Computed values

Calculations on CuAlGeTe4 (I-4) with r²SCAN+rVV10 yield a net magnetization of 0.00 μB/atom.
With r2SCAN meta-GGA, we obtain for Ca1 S6 Ti3 (P-31m) (remark: the magnetic order is undecided) a net magnetization of 0.00 μB/atom.
With r²SCAN+U, we obtain for Co1 Ga1 La2 O6 (R-3) a net magnetization of 0.00 μB/atom.
With r2SCAN meta-GGA, we obtain for K3 O7 P1 W1 (P3m1) a net magnetization of 0.00 μB/atom.
Calculations on Hf1 Ni1 S2 (P-3m1) with r²SCAN+rVV10 yield a net magnetization of 0.00 μB/atom.
With r²SCAN+rVV10, we obtain for β-AuSe (C2/m) a net magnetization of 0.00 μB/atom.
With r2SCAN meta-GGA, we obtain for Ba1 K3 Mg1 Sn1 (Cmcm) a net magnetization of 0.00 μB/atom.
With r2SCAN meta-GGA, we obtain for IrSbTe (P213) a net magnetization of 0.00 μB/atom.
Calculations on Bi3 O6 Y1 (Ia-3) with HSE06 hybrid DFT yield a net magnetization of 0.00 μB/atom.
Calculations on Cd1 P2 Pb1 Se6 (P-1) with r2SCAN meta-GGA yield a net magnetization of 0.00 μB/atom.
Calculations on β-VO(PO4) with r²SCAN+rVV10 yield a net magnetization of 0.00 μB/atom.
With r²SCAN+rVV10, we obtain for B1 F2 N3 Sr4 (R-3m) a net magnetization of 0.00 μB/atom.
With r2SCAN meta-GGA, we obtain for Na2CaTiS4 (P2) a net magnetization of 0.00 μB/atom.
With r2SCAN meta-GGA, we obtain for Al1 As1 F6 (R-3) a net magnetization of 0.00 μB/atom.
With r2SCAN meta-GGA, we obtain for Bi1 Li1 Na2 Sb2 (P4/mmm) a net magnetization of 0.00 μB/atom.
With r2SCAN meta-GGA, we obtain for CaMgBeN2 (C2/m) a net magnetization of 0.00 μB/atom.
Calculations on Ir2 Li4 Pd1 Pt2 (R-3m) with r²SCAN+rVV10 yield a net magnetization of 0.00 μB/atom.
Calculations on Na4WMo3O14 (P1) with r²SCAN+rVV10 yield a net magnetization of 0.00 μB/atom.
With DFT-LDA, we obtain for Bi1 O6 Rb1 Ti2 (Amm2) a net magnetization of 0.00 μB/atom.
With HSE06 hybrid DFT, we obtain for Ba1 N1 Nb1 O2 (Ima2) a net magnetization of 0.00 μB/atom.
Calculations on Be1 O6 P1 V1 (P1) with DFT-LDA yield a net magnetization of 0.00 μB/atom.
With r²SCAN+rVV10, we obtain for beta-In2Se3 (R-3m) a net magnetization of 0.00 μB/atom.
Calculations on BaMg2PbSn (P4/nmm) with r²SCAN+rVV10 yield a net magnetization of 0.00 μB/atom.
With r²SCAN+rVV10, we obtain for As2 Cs2 P1 (Fmmm) a net magnetization of 0.00 μB/atom.